Simulation summary

With PBE, we obtain for GaN (P63/mmc) an energy relative to the wurtzite structure of 608.0 meV/atom.